Simulation summary

indium zinc oxide (amorphous, 1 In per 1 Zn), H atom (neighbours Zn at 1.72 Å (which has 4 O), Zn at 1.87 Å (4 O); nearest O at 2.23 and 2.31 Å) with the most spin in its sphere at interstitial H (charge 0; as H on metal; nearest metals Zn at 1.7 Å, Zn at 1.9 Å, Zn at 2.5 Å, Zn at 3.1 Å and Zn at 3.1 Å) by r2SCAN (remark: a learned potential made the glass; the structure isn't a minimum in HSE06; this form is never the stable one in HSE06) => A_iso(¹H) 796 MHz, principal ¹H hyperfine coupling constant of least magnitude 795 MHz, intermediate-magnitude principal value of the ¹H hyperfine tensor 796 MHz, principal hyperfine parameter A_ii of ¹H (largest in magnitude) 798 MHz
amorphous indium gallium zinc oxide with an atomic ratio of In:Ga:Zn = 1:3:6, H atom (neighbours Zn at 1.71 Å (which has 4 O), Zn at 1.72 Å (4 O); nearest O at 2.43 and 2.46 Å) with the most spin in its sphere at interstitial H (charge 0; as H on metal; nearest metals Zn at 1.7 Å, Zn at 1.7 Å, Ga at 2.5 Å, Zn at 2.9 Å and In at 3.4 Å) by HSE06 on r2SCAN geometries (remark: a learned potential made the glass; the structure isn't a minimum in HSE06; this form is never the stable one in HSE06) => A_iso(¹H) 861 MHz, principal ¹H hyperfine coupling constant of least magnitude 859 MHz, intermediate-magnitude principal value of the ¹H hyperfine tensor 861 MHz, principal hyperfine parameter A_ii of ¹H (largest in magnitude) 864 MHz
amorphous indium gallium zinc oxide with an atomic ratio of In:Ga:Zn = 1:2:1, H atom (no metal; nearest O at 2.42 and 2.93 Å; H at 0.748 Å) at an O vacancy holding two H (charge +1; as H2; the missing O was bonded to 1 In, 1 Ga and 1 Zn; nearest metals Ga at 2.0 Å, Zn at 2.0 Å, In at 2.9 Å, Ga at 3.1 Å and Ga at 3.2 Å) by LAK on r2SCAN geometries (remark: not checked against measurements; a learned potential made the glass; this form is never the stable one in HSE06) => A_iso(¹H) 4.8 MHz, principal ¹H hyperfine coupling constant of least magnitude -1.2 MHz, intermediate-magnitude principal value of the ¹H hyperfine tensor 1.8 MHz, principal hyperfine parameter A_ii of ¹H (largest in magnitude) 13.7 MHz
amorphous In-Zn oxide (In:Zn = 1:3), H that isn't a hydroxyl's at an O vacancy holding two H (charge +1; with a neutral H atom or a hole on O) by r2SCAN (remark: a learned potential made the glass; such forms are almost never the stable ones; some sites aren't minima in HSE06; some sites ionize in HSE06) => ¹H hyperfine Fermi contact term (8-site average) 303 MHz, lowest isotropic hyperfine constant of ¹H across 8 sites 9 MHz, max. a_iso(¹H) over 8 sites 664 MHz, standard deviation (1σ) of the ¹H isotropic hyperfine coupling constant over 8 sites 239 MHz
non-crystalline Ga2O3, H that isn't a hydroxyl's at an O vacancy holding one H (charge 0; with one electron trapped on metals) by r2SCAN (remark: not checked against measurements; a learned potential made the glass; such forms are almost never the stable ones; some sites may ionize in a larger cell) => isotropic ¹H hyperfine coupling (mean over the 3 sites where it's bonded to 3 Ga) 95 MHz
indium zinc oxide (amorphous, 1 In per 2 Zn), H atom (neighbours Zn at 1.74 Å (which has 3 O), Zn at 1.85 Å (4 O), In at 2.04 Å (4 O); nearest O at 2.58 and 2.65 Å) at an O vacancy holding one H (charge 0; as H on metal; the missing O was bonded to 1 In and 2 Zn; nearest metals Zn at 1.8 Å, Zn at 2.0 Å, In at 2.1 Å, In at 3.2 Å and Zn at 3.3 Å) by HSE06 on r2SCAN geometries (remark: not checked against measurements; a learned potential made the glass; it may ionize in a larger cell; this form is never the stable one in HSE06) => A_iso(¹H) 13 MHz, principal ¹H hyperfine coupling constant of least magnitude 11.7 MHz, intermediate-magnitude principal value of the ¹H hyperfine tensor 12.1 MHz, principal hyperfine parameter A_ii of ¹H (largest in magnitude) 15.2 MHz
non-crystalline InGaZnO4, H atom (neighbours Zn at 1.70 Å (which has 3 O), Zn at 1.73 Å (3 O); nearest O at 2.63 and 2.65 Å) with the most spin in its sphere at interstitial H (charge 0; as H on metal; nearest metals Zn at 1.7 Å, Zn at 1.7 Å, Ga at 3.1 Å, Ga at 3.2 Å and Zn at 3.4 Å) by HSE06 on r2SCAN geometries (remark: a learned potential made the glass; the structure isn't a minimum in HSE06; this form is never the stable one in HSE06) => A_iso(¹H) 597 MHz, principal ¹H hyperfine coupling constant of least magnitude 595 MHz, intermediate-magnitude principal value of the ¹H hyperfine tensor 597 MHz, principal hyperfine parameter A_ii of ¹H (largest in magnitude) 598 MHz
gallium zinc oxide (amorphous, 5 Ga per 1 Zn), H atom (neighbours Ga at 2.04 Å (which has 4 O), Ga at 2.14 Å (4 O); nearest O at 2.00 and 2.09 Å) with the most spin in its sphere at interstitial H (charge 0; as H on metal; nearest metals Ga at 2.0 Å, Ga at 2.1 Å, Ga at 2.3 Å, Ga at 2.5 Å and Ga at 3.0 Å) by r2SCAN (remark: a learned potential made the glass; this form is never the stable one in HSE06) => A_iso(¹H) 1120 MHz, principal ¹H hyperfine coupling constant of least magnitude 1113 MHz, intermediate-magnitude principal value of the ¹H hyperfine tensor 1120 MHz, principal hyperfine parameter A_ii of ¹H (largest in magnitude) 1128 MHz
gallium zinc oxide (amorphous, 1 Ga per 5 Zn), H atom (neighbours Zn at 1.82 Å (which has 4 O), Zn at 1.84 Å (4 O); nearest O at 2.49 and 2.49 Å) with the most spin in its sphere at interstitial H (charge 0; as H on metal; nearest metals Zn at 1.8 Å, Zn at 1.8 Å, Zn at 2.7 Å, Zn at 2.9 Å and Zn at 2.9 Å) by LAK on r2SCAN geometries (remark: a learned potential made the glass; this form is never the stable one in HSE06) => A_iso(¹H) 652 MHz, principal ¹H hyperfine coupling constant of least magnitude 650 MHz, intermediate-magnitude principal value of the ¹H hyperfine tensor 652 MHz, principal hyperfine parameter A_ii of ¹H (largest in magnitude) 653 MHz
indium zinc oxide (amorphous, 2 In per 1 Zn), H that isn't a hydroxyl's at an O vacancy holding one H (charge 0; with one electron trapped on metals) by LAK on r2SCAN geometries (remark: not checked against measurements; a learned potential made the glass; such forms are almost never the stable ones; most sites may ionize in a larger cell; some sites aren't minima in HSE06) => ¹H hyperfine Fermi contact term (4-site average) 72 MHz, lowest isotropic hyperfine constant of ¹H across 4 sites 25 MHz, max. a_iso(¹H) over 4 sites 174 MHz, standard deviation (1σ) of the ¹H isotropic hyperfine coupling constant over 4 sites 69 MHz
amorphous indium gallium zinc oxide with an atomic ratio of In:Ga:Zn = 4:2:3, H atom (neighbours Ga at 1.59 Å (which has 3 O); nearest O at 2.50 and 2.60 Å) at an O vacancy holding one H (charge 0; as H on metal; the missing O was bonded to 1 In, 1 Ga and 2 Zn; nearest metals In at 1.7 Å, In at 2.2 Å, In at 2.3 Å, Zn at 2.9 Å and Ga at 3.4 Å) by r2SCAN (remark: not checked against measurements; a learned potential made the glass; this form is never the stable one in HSE06) => A_iso(¹H) 6.9 MHz, principal ¹H hyperfine coupling constant of least magnitude 5.7 MHz, intermediate-magnitude principal value of the ¹H hyperfine tensor 6.3 MHz, principal hyperfine parameter A_ii of ¹H (largest in magnitude) 8.7 MHz
amorphous indium gallium zinc oxide with an atomic ratio of In:Ga:Zn = 1:3:2, H atom (neighbours Zn at 1.77 Å (which has 4 O); nearest O at 2.46 and 2.54 Å) with the most spin in its sphere at interstitial H (charge 0; as H on metal; nearest metals Zn at 1.8 Å, Ga at 2.4 Å, Ga at 2.6 Å, Ga at 3.1 Å and Ga at 3.3 Å) by r2SCAN (remark: a learned potential made the glass; this form is never the stable one in HSE06) => A_iso(¹H) 1084 MHz, principal ¹H hyperfine coupling constant of least magnitude 1080 MHz, intermediate-magnitude principal value of the ¹H hyperfine tensor 1084 MHz, principal hyperfine parameter A_ii of ¹H (largest in magnitude) 1087 MHz